DFT results

cubic BiNaSTe [F-43m, #216] (start: r²SCAN) was studied in GW (G0W0@r²SCAN), where its calculated band-gap energy equals 2.1 eV.